r2SCAN+rVV10 gives Ag2MnSSe3 (P6_3/mmc, hexagonal) a largest atomic magnetic moment of 3.64 Bohr magnetons, a saturation magnetization of 0.00 T, a magnitude of the spin polarization at the Fermi level of 0.00 % and an energetic preference for ferromagnetism over the lowest-lying alternative ordering of -86 meV per magnetic atom.

DFT-r2SCAN predicts that ordered Sc0.2In0.8N (P3m1, trigonal) has a ρ_calc of 6.47 g cm⁻³, an energy above the convex hull of competing phases of 76 meV atom⁻¹, a cohesive energy (E_coh) of 4.20 eV/atom and a density of states at the Fermi level of 0.04 per eV per atom.